Calculated properties

compound & space group & functional & directional harmonic mean hole mass ⟨1/m$_{h}$*⟩⁻¹ [m0] \\
\hline
trigonal MgZnTe$_{2}$ & P3m1 & DFT (LDA) & 0.303 \\